First-principles data

We ran r²SCAN+rVV10 on cubic Fe(110) grown on orthorhombic SrSnO3(001), coincidence cell 2 (remark: this method failed a lab check: work of separation) and found that its work of separation is 2.68 J/m².

We ran DFT-r2SCAN on a Mg2Pd8P(113) slab (P4/mmm) and found that its surface energy is 1.37 J/m2.

When Tl7Ca2Cd12Te9F17 (P-4m2) is calculated with r²SCAN+rVV10, the density is 6.49 g/cm³, the energy above competing phases is 38 meV/atom and the cohesive energy is 3.32 eV/atom.

When Imma Zn2SnO4(010) [spinel (110)] on Fd-3m ZnGa2O4(110) is calculated with r²SCAN+rVV10 with HSE06 band edges, the valence offset (film less substrate) is 1.74 eV and the conduction offset (film less substrate) is 0.140 eV.

We ran r²SCAN+rVV10 on orthorhombic FeAl6(001) grown on orthorhombic ZnSiN2(100) (remark: this method failed a lab check: work of separation) and found that its work of separation is 2.20 J/m².

We ran r²SCAN+rVV10 on Cc Ga2Se3(010) on Pnma La2TiO5(001) and found that its work of separation is 1.13 J/m², its shortest distance across is 1.81 Å and its interface dipole is 1.51 eV.

When cubic Rb2Se(110) grown on cubic Cu3NbSe4(110) is calculated with r²SCAN+rVV10, the work of separation is 1.07 J/m², the shortest distance across is 2.30 Å and the interface dipole is -1.26 eV.

When the orthorhombic BeSiN2(010)/orthorhombic Ca2Sn(100) heterojunction is calculated with r²SCAN+rVV10 with HSE06 band edges, the valence offset (film less substrate) is -3.62 eV and the conduction offset (film less substrate) is 2.51 eV.

When cubic LiCl(100) grown on cubic CdS(100) is calculated with r²SCAN+rVV10, the work of separation is 0.296 J/m², the shortest distance across is 2.70 Å and the interface dipole is -0.0896 eV.

We ran r²SCAN+rVV10 with HSE06 band edges on 1L-PtSTe/1L-WSe2 (remark: this method failed a lab check: barrier for holes) and found that its hole barrier from the lower sheet into the upper is -0.250 eV.

We ran r²SCAN+rVV10 on cubic Na(100) grown on cubic NaI(100) (remark: this method failed a lab check: work of separation) and found that its work of separation is 0.142 J/m².

We ran r²SCAN+rVV10 with HSE06 band edges on Ta(110) on ZrO2-ended BaZrO3(001) (cubic perovskite structure) and found that its electron barrier is 0.832 eV.

We ran r²SCAN with HSE06 band edges on In on Ge(110) and found that its electron barrier is 0.702 eV and its hole barrier is -0.0498 eV. In experiments on In on Ge, the Schottky barrier for electrons is 0.64 eV (300 K, n-type; average where reported values spread).

When GaAs0.625Sb0.375/In0.5Al0.5As on In0.375Al0.625As(001) is calculated with HSE06+SOC, the electron barrier from the first layer into the second is 0.0954 eV, the hole barrier from the first layer into the second is 0.606 eV, the calculated first layer's gap is 0.766 eV and the calculated second layer's gap is 1.47 eV.

We ran r²SCAN+rVV10 on Im-3m W(100) on Fm-3m CaS(100) (remark: this method failed a lab check: work of separation) and found that its work of separation is 1.41 J/m².

When cubic Cu(111) grown on hexagonal Hf(0001), coincidence cell 4 is calculated with r²SCAN+rVV10, the work of separation is 4.00 J/m², the shortest distance across is 2.58 Å and the contact potential is 0.460 eV.

We ran r²SCAN+rVV10 with HSE06 band edges on the cubic NaCl(100)/tetragonal AuBr(001) heterojunction and found that its valence offset (film less substrate) is -1.57 eV and its conduction offset (film less substrate) is 2.62 eV.

When W2Mo2Re (I4/mmm) is calculated with DFT-PBEsol, the net magnetic moment is 0.00 μB/atom.

We ran HSE06+SOC on the In0.375Ga0.625As0.0625Sb0.9375/AlAs0.3125Sb0.6875 interface (substrate: In0.125Al0.875Sb(001)) and found that its electron barrier from the first layer into the second is 0.496 eV, its hole barrier from the first layer into the second is 0.449 eV, its calculated first layer's gap is 0.246 eV and its calculated second layer's gap is 1.19 eV.

We ran r²SCAN+rVV10 on cubic Na2O(111) grown on trigonal Pr2O3(0001) and found that its work of separation is 0.924 J/m², its shortest distance across is 2.69 Å and its interface dipole is -2.14 eV.

When P63mc CdBr2(0001) [4H polytype] on R3c Ag3AsSe3(11-20) is calculated with r²SCAN+rVV10 with HSE06 band edges, the valence offset (film less substrate) is -2.86 eV and the conduction offset (film less substrate) is -0.317 eV.

We ran r²SCAN+rVV10 with HSE06 band edges on the tetragonal SnO2(100)/tetragonal PdS(101) heterojunction and found that its valence offset (film less substrate) is -1.93 eV and its conduction offset (film less substrate) is 0.0428 eV.

When cubic Au(111) grown on cubic BaF2(111) is calculated with r²SCAN+rVV10, the shortest distance across is 2.59 Å and the interface dipole is 0.765 eV.

When amorphous Si0.6Al0.4O0.72N0.72 on 4H-SiC is calculated with dielectric-dependent PBE0 (remark: a learned potential made the glass), the calculated insulator gap is 5.84 eV.

We ran r²SCAN+rVV10 with HSE06 band edges on Fddd TiSi2(111) on P42/mnm SnO2(110) (remark: this method failed a lab check: a barrier's change between two metals on one substrate) and found that its electron barrier is -0.253 eV and its hole barrier is 3.11 eV.

When Fd-3m C(110) on Pna21 MgSiN2(010) is calculated with r²SCAN+rVV10, the shortest distance across is 1.42 Å.

When Fm-3m NiSi2(111) on P42/mnm SnO2(100) is calculated with r²SCAN+rVV10 (remark: this method failed a lab check: work of separation), the work of separation is 1.84 J/m².

When the orthorhombic CaZrO3(010)/tetragonal Ca4P2O(110) heterojunction is calculated with r²SCAN+rVV10 with HSE06 band edges, the valence offset (film less substrate) is -3.35 eV and the conduction offset (film less substrate) is 0.251 eV.

We ran DFT-r2SCAN on HfTa3Ni3Al5 (Cm) (remark: the magnetic order is undecided) and found that its net magnetic moment is 0.18 μB/atom.

We ran HSE06+SOC on the In0.1875Ga0.8125As0.6875Sb0.3125/In0.1875Al0.8125As0.6875Sb0.3125 interface (substrate: InP(001)) and found that its electron barrier from the first layer into the second is 0.699 eV, its hole barrier from the first layer into the second is 0.354 eV, its calculated first layer's gap is 0.569 eV and its calculated second layer's gap is 1.62 eV.

We ran DFT-r2SCAN on 2H-BaNiO3 and found that its bulk modulus is 99 GPa.

We ran DFT-r2SCAN on WB (Fm-3m) and found that its calculated band gap is 0.00 eV. Experiment gives WB (β, orthorhombic Bf CrB-type, Cmcm) a band gap of 0 eV (metallic, no gap).